First-principles data

| crystal | symmetry | system | theory | remark | result |
|---|---|---|---|---|---|
| organosilicate glass (SiCOH) with CH2 as a quarter of its bridges (modelled as Si32C16O48H32) | - | reaction Si-O + CH3OH → Si-OCH3 + H-O of one molecule with one Si-O bond, at one 1.64 Å bond picked for a low transition state, with the attacked Si bonded to 3 O and 1 C, and the leaving O to 2 Si at an angle of 131° to the bond | PBE0-D3(BJ) on r²SCAN+rVV10 geometries | not checked against measurements; the glass is a bond-switching model | energy of the unreacted molecule adjacent to the bond vs. the isolated molecule and guest-free glass -0.60 eV |
| MoP | P-6m2 | Pt migration by the vacancy mechanism, on P's site, paired with a vacancy of P, rich limits set by the pure elements or spontaneous vacancies, ignoring other compounds | r2SCAN meta-GGA | this method missed its lab check; diffusion in real samples may be far faster | Mo-rich activation energy for diffusion via equilibrium vacancies 3.35 eV; P-rich activation energy for diffusion via equilibrium vacancies 4.76 eV |
| antipolar o-ZrO₂ (001) film (Pbca, freestanding, 6 cation layers thick) | - | indexed on a 10.1 × 5.3 × 5.1 Å cell, bare, doped with 2 N for O and 1 O vacancy per 53 Å² cell, dopants in the outermost cation layer | PBEsol on r²SCAN+rVV10 geometries | not checked against measurements; includes a lasting rearrangement of the host | dopant solution energy referenced to NH₃ (taken up) and H₂O (released) 2.234 eV per N; dopant-induced shift in the vacuum-level step ΔE_vac (dopant side minus far side) 0.31 eV |
| HZO | Pc | Rh_Hf defect, spin magnetic moments of 0 and 1 μB in charge states -3 and -4, respectively, metastable in charge state -3 | HSE06 hybrid DFT | it has rearranged away from the named sites; one charge is never the lowest (negative U); such energies were too low in their lab check | Franck-Condon photoionization energy for electron release from charge -4 2.39 eV |
| scandium-doped HfO₂ in the polar Pca2_1 phase, Sc on 12.5% of cation sites with compensating V_O on 3.12% of O sites | - | (001) film, 0% biaxial strain, Hf₂₈Sc₄O₆₂ SQS cell, homogeneous polarization switching via the tetragonal phase | DFT-LDA | not checked against measurements; the tetragonal structure is distorted | ferroelectric switching barrier 54.1 meV per formula unit; relative energy of the reversed state (initial state = 0, dopants not redistributed) 24.7 meV per formula unit; spontaneous polarization Ps (half the switched charge along c) 45.2 μC/cm2 |
| m-hafnium oxide | - | Lu_Hf–Al_Hf center, charge -1, spin 1/2, about C1 symmetry, nucleus: O with 3 Hf at 2.10 to 2.15 Å and 1 O at 2.18 Å, 2.18 Å from the atom with the most spin | HSE06 hybrid DFT | this charge is never the stable one | ¹⁷O A_iso -70.4 MHz; ¹⁷O dipolar hyperfine coupling T (A∥ = a_iso + 2T) -67.4 MHz; quadrupolar coupling constant χ of oxygen-17 -5.70 MHz; quadrupole asymmetry parameter 0.27; net unpaired spin inside the atomic Voronoi polyhedron 0.407 electrons; PAW-sphere s spin population of the atom 0.011 electrons |
| bare Ag(111) | - | ordered monolayer of the phosphonic acid C4H11O3P (R-PO(OH)2 → RPO3* + H2, R = butyl) | r²SCAN+rVV10 on rev-vdW-DF2 geometries | this kind of calculation missed its lab check | packing density with the lowest energy per molecule among 3.47, 3.97 and 4.63 3.47 molecules/nm² |
| SnO₂ with an amorphous structure | - | reaction Sn-O + H2 → Sn-H + H-O of one molecule with one Sn-O bond, attack on the Sn of one SnO5 unit, at a 1.93 Å bond selected for a low-lying TS and product, leaving O shared by 2 Sn at an angle of 128° | r²SCAN+rVV10 | not checked against measurements; a learned potential made the glass; the search is unsure in glasses with a metal | energy of the unreacted molecule adjacent to the bond vs. the isolated molecule and guest-free glass 0.36 eV |
| non-crystalline Ga-Zn oxide of metal composition Ga:Zn = 1:5 | - | Zn atom (bonded to 4 O; 3.25 Å from the defect) at an O vacancy holding one H (charge +1; as H on metal; the missing O was bonded to 1 Ga and 2 Zn; nearest metals Ga at 1.7 Å, Zn at 1.9 Å, Zn at 2.1 Å, Ga at 3.2 Å and Zn at 3.2 Å) | LAK on r²SCAN geometries | such values missed their lab check; a learned potential made the glass | ⁶⁷Zn quadrupolar coupling constant C_Q 47.8 MHz |
| elementary step CHC(O)CHC(O)O* + O* → CC(O)CHC(O)O* + OH* on Rh(100) | - | - | optB88-vdW//rev-vdW-DF2 | not checked against measurements | ΔE_rxn (species adsorbed separately) -0.02 eV |
| WO₃ with an amorphous structure | - | reaction W-O + H2S → W-SH + H-O of one molecule with one W-O bond, min. found across such bonds | PBE0-D3(BJ) on r²SCAN+rVV10 geometries | barely checked against measurements; a learned potential made the glass; its cells are open ones, with large voids; probably about 0.2 eV too low, to judge by coupled cluster on molecules; the search is unsure in glasses with a metal; the attacked bond doesn't fully break | saddle-point energy (isolated molecule + pristine glass taken as zero) -0.17 eV |
| reaction Ir(cod)(Cp)* → Ir(cyclo[CCHCHCHCH])(cod)* + H* on Ir(111) precovered with 7.4 O per nm² | - | 1.61 nm² cell, cod: 1,5-cyclooctadiene | harmonic transition-state theory on rev-vdW-DF2 | this method missed its lab check on clean surfaces' barriers; the barrier may be too high, as the path starts above the reactants' lowest state; any barrier to entering the layer is left out; may be too fast, as any rise to the separated fragments isn't counted | log10(reaction probability per collision from the gas) at 300 °C, site blocking by the layer ignored 0.0 |
| non-crystalline In-Zn oxide of metal composition In:Zn = 1:3 | - | metal atom (of those within 4 Å) whose 1s level changes most at interstitial H (charge +1) | HSE06 ΔSCF on r²SCAN geometries | not checked against measurements; a learned potential made the glass; without the cell's charged background, about 0.2 eV higher per unit of positive charge; some sites include a lasting rearrangement of the glass | In 3d XPS binding-energy shift from the element's average in the defect-free film (mean over 6 In-occupied sites) 0.19 eV; minimum In 3d core-level binding-energy shift over 6 In sites (relative to the In mean in the defect-free film) -0.26 eV; In 3d core-level shift (CLS) from the mean In 3d BE of the defect-free film, maximum across the 6 sites that are In 0.39 eV; In 3d core-level shift (CLS) averaged over the 3 sites with 5 O as bonded neighbours and referenced to the mean In binding energy in the defect-free film 0.22 eV; In 3d core-level shift (CLS) averaged over the 3 sites with 6 O as bonded neighbours and referenced to the mean In binding energy in the defect-free film 0.17 eV; Zn 2p XPS binding-energy shift from the element's average in the defect-free film (mean over 25 Zn-occupied sites) 0.25 eV |
| V2N | P-31m | dissolved Be, rich limits set by the pure elements or spontaneous vacancies, ignoring other compounds | RPBE on r²SCAN geometries | the same calculation in r2SCAN missed its lab check; this route is in doubt | equilibrium Ea for V-vacancy-assisted diffusion from the ground-state site, V-rich 4.89 eV; equilibrium activation energy for diffusion by the V vacancy mechanism, relative to its most stable site (N-rich limit) 3.33 eV |
| aqueous species Au(CH₂N₅)₂⁻ | - | linear, singlet, ligand bound by 2 ring N; ligand, in any protonation state: 5-aminotetrazolate | B3LYP-D4/C-PCM with no outer waters | - | harmonic wavenumber of the highest-frequency mode 3653 cm⁻¹ |
| gaseous GaF(OH)2 | - | name: fluorodihydroxogallium | binary-encounter-Bethe (BEB) theory on G0W0 levels//ωB97X-D3(BJ) | not checked against measurements | rate coefficient for ionization by electron impact (Maxwell–Boltzmann distribution, k_BT_e = 2 eV) 5.6e-17 m³/s; rate coefficient for ionization by electron impact (Maxwell–Boltzmann distribution, k_BT_e = 3 eV) 6.9e-16 m³/s; rate coefficient for ionization by electron impact (Maxwell–Boltzmann distribution, k_BT_e = 5 eV) 6.1e-15 m³/s; rate coefficient for ionization by electron impact (Maxwell–Boltzmann distribution, k_BT_e = 10 eV) 4e-14 m³/s |
| a Si vacancy with added H near the interface of SiO2 on Si(001) (model 3) | - | 3.4 Å into the Si from interface 1 | TASK | one site in one model; one charge is only metastable; includes a wider rearrangement of the stack; its rebonding leaves an atom further out short of a bond; the same calculation in HSE06 missed its lab check | defect level (+1/0) above EV of silicon -0.46 eV |
| Pt/Al(111) (single adatom, 1.5% biaxial tensile strain) | - | - | r²SCAN+rVV10 | the adatom is metastable, as it's lower once it enters or rearranges the surface | ΔE for adatom–surface atom exchange -0.908 eV |
| sodium and gallium co-doped zinc blende ZnO, 4.17 at.% Na and 4.17 at.% Ga on the cation sublattice | - | fully relaxed Zn₄₄Na₂Ga₂O₄₈ supercell, one special quasi-random structure | HSE06 on r²SCAN+rVV10 geometries | not checked against measurements | VBM relative to wurtzite, aligned at the anions 0.34 eV; ΔCBM vs. wurtzite, anion alignment -0.14 eV |
| bare Mo(110) | - | C atom (in C5H5; bonded to H and 2 C, and to Mo of the surface) of the adsorbed product of the step CoCp2 → Co(C5H5)* + C5H5*, coverage 0.89 per nm² | PBEsol ΔSCF on r²SCAN+rVV10 geometries | not checked against measurements; the product may have lower forms | shift in C 1s core ionisation energy (binding energy plus adsorbate-free surface work function) relative to carbon attached to 4 H in CH₄ gas -1.93 eV |
| bilayer of PtSSe (Se-Pt-S from the bottom) on H-MoTe2 in AbA BcA stacking | - | site letters run upward, cations lowercase and anions uppercase, layers constrained to equal in-plane lattice constants | r²SCAN+rVV10 | not checked against measurements | calculated bandgap 1.10 eV |
| amorphous In₃GaZn₂O₈ capped with amorphous Al₂O₃ | - | Al atom (bonded to 3 O at 1.72 to 1.80 Å and 1 Al at 2.75 Å; 1.6 Å from the defect's centre; 0.4 Å into the amorphous Al2O3 from the interface) at an O vacancy (charge 0; 1.2 Å into the amorphous Al2O3 from the interface) in a stack | HSE06 hybrid DFT | one small model of the interface | ground-state intrinsic atomic orbital (IAO) charge on the aluminum atom 1.00 e |
| 4H-silicon carbide | - | Oᵢ–Ti_Si center, 4H polytype, charge +1, Cs symmetry, local vibrational mode: the 2nd highest of 2, mostly of atoms other than the defect's O | PBEsol at r²SCAN's lattice | may lie within the host's longitudinal optical band | harmonic frequency ω 943 cm⁻¹ |
| beta-Si3N4 | P63/m | Al on Si's site next to B on Si's site, charge -1, spin 1/2, about Cs symmetry, nucleus: Al with 4 N at 1.82 to 1.90 Å, part of the defect, 1.9 Å from the atom with the most spin | r²SCAN on HSE06 geometries | the isotropic part lacks core polarization | ²⁷Al isotropic hyperfine coupling constant -25.8 MHz; b(²⁷Al) = (A∥ − A_iso)/2 -0.26 MHz |
| gas-phase reaction Ru(C2H5)Cp(CO)2 + Si(NH2)4 → Ru(C2H5)(NH2)(CO)2 + Si(NH2)3(cyclo[CHCHCHCHCH]) | - | second reactant: a molecular model of an amino group; surface modeled: silicon nitride | transition-state theory with Eckart tunneling on ωB97M-V//ωB97X-D3(BJ) | not checked against measurements; in ωB97M-V at 300 °C it's limited by the products' separation, so only an upper bound; another of the model's groups binds in the highest saddle, which may lie too low | common logarithm of the high-pressure limiting rate coefficient in cm³ molecule⁻¹ s⁻¹ at 100 °C -43.5; common logarithm of the high-pressure limiting rate coefficient in cm³ molecule⁻¹ s⁻¹ at 200 °C -35.8; common logarithm of the high-pressure limiting rate coefficient in cm³ molecule⁻¹ s⁻¹ at 300 °C -30.9; common logarithm of the high-pressure limiting rate coefficient in cm³ molecule⁻¹ s⁻¹ at 400 °C -28.3 |
| tantalum nitride | P6̄m2 | Ca_Ta defect, chemical potentials bounded by the elemental phases or spontaneous vacancy formation, competing compounds not considered | RPBE on r²SCAN geometries | not checked against measurements; a structure wasn't relaxed in its final electronic state | solution energy of Ca under Ta-rich conditions, relative to bulk Ca 2.78 eV; solution energy of Ca under N-rich conditions, relative to bulk Ca 0.89 eV |
| H_i in the interfacial region of HfO₂ on Ge(001) | - | 0.2 Å into the Ge from interface 1, the upper (001) face of Ge against HfO2, bonded to 1 O at charge +1, bonded to 1 O at charge -1, Fermi level at the VBM of Ge, against H2 molecules | r2SCAN meta-GGA | one site in one model; the H stays a proton, with its electrons on the stack's own atoms; not checked against measurements | formation energy for a defect charge of -1 0.05 eV |
| HF-induced splitting of ScCl₂(H₂O)-NHSc(OH)₂(H₂O) (ScN model cluster) at its Sc–N bond with H₃O⁺ as co-reactant under aqueous conditions | - | reactants plus 3 explicit H2O, preformed etchant complex conc. 1 M, incoming group attaches to the metal first | r²SCAN-D4/SMD//B3LYP-D4 | this method missed its lab check; no saddle was found, so a constrained structure stands in for it; a structure keeps a stray imaginary mode; includes the metal's uptake of water; the metal may hold too few waters; forms with a further bridge, which can be much lower, were left out | Gibbs energy of the Sc–N cleavage transition state (TS2) at 25 °C measured from the reactants at infinite separation -120.9 kJ mol⁻¹ |
| zinc oxide | - | V_O–Na_Zn center, spin-polarized, total moment 1 μB at charge state 0 and 0 μB at charge state -1 | HISS + one-dimensional multiphonon theory with HSE06 coupling | one charge is never the lowest (negative U); other routes probably dominate; such values missed their lab check badly, and real capture can be far faster | direct multiphonon hole capture cross-section at 300 K, charge state -1 5.2e-20 cm² |
| the intermediate in the aqueous cleavage of the Si-O bond of Si(CH3)(OH)2-OSi(OH)3 (a cluster model of a low-k organosilicate) by OH⁻ with N(CH3)4⁺ | - | 3 further explicit waters, etchant at 1 mol/L, its parts already together, associative path; at this point: adduct | ωB97M-V/SMD//B3LYP-D4 | - | Wiberg bond order between the central Si and the leaving O 0.65; intrinsic atomic orbital partial charge on the central silicon atom 1.77 e; intrinsic atomic orbital (IAO) charge of the departing oxygen -1.02 e |
| interstitial oxygen in low-density amorphous InGaZnO₄ (5.53 g/cm³) | - | at a site where it rests at charge 0 as a peroxide ion, with O bonded to Zn at 2.00 Å, In at 2.16 Å, and O bonded to Zn at 2.06 Å, Zn at 2.11 Å, In at 2.28 Å, Fermi level at the conduction band minimum, against ½O2 | DD-PBE0 | a learned potential made the glass; not checked against measurements, and a related check on crystals missed; one site in one model | energy of formation for charge state 0 0.74 eV |
| wurtzite AlN | P63mc | P on N's site, neutral | r²SCAN + T-matrix | not checked against measurements | frequency of the lowest phonon-scattering resonance, sharp or broad, determined from scattering phase shifts 5.4 THz |